DFT results

Rh$_{2}$SbSe$_{8}$ (space group P-1, triclinic) was studied in GGA-PBE, where its theoretical band gap equals 0.0 eV. NiPd$_{2}$RuGe$_{2}$(001) (space group P-4m2, tetragonal) (19.5 Å film) was studied in r²SCAN (remark: doubtful: it includes the strain energy of another functional's geometry), where its γ$_{surf}$ equals 1.3 J/m². A neutral Al-site vacancy (VAl) (site 3 of 3) in ordered ZnIn$_{0.5}$Al$_{1.5}$O$_{4}$ (space group P1, triclinic) (28-atom cell, from the pure elements) was studied in PBE+D3(BJ) (remark: doubtful: it includes the strain energy of another functional's geometry), where its formation energy E$_{f}$ equals 11.5 eV. A (110) slab of roquesite (InCuS$_{2}$) (7.8 Å film) was studied in r²SCAN, where its EA equals 4.2 eV. In the lab, InCuS2 (chalcopyrite, I-42d) shows an electron affinity of 4.04 eV.